Computed values

DFT-HSE06 predicts that YPdCdGe2 (F222) has a calculated band gap E_g of 0.00 eV.